formula  system  method  remark  O 1s binding energy shift in the initial-state approximation, relative to the O mean in the pristine film [eV]  change in the atom's initial-state O 1s binding energy on introducing the defect [eV]
amorphous InGaZnO4 with a low mass density of 5.24 g cm⁻³  O atom (bonded to 2 Ga and 1 Zn; 2.71 Å from the defect) at an O vacancy holding two H (charge 0; as two H on metals; the missing O was bonded to 2 Ga and 1 Zn; nearest metals Ga at 1.7 Å, Ga at 1.9 Å, Zn at 3.4 Å, In at 3.9 Å and Ga at 4.1 Å)  r2SCAN  not checked against measurements; a learned potential made the glass; with the core hole its sign may differ  0.24  0.14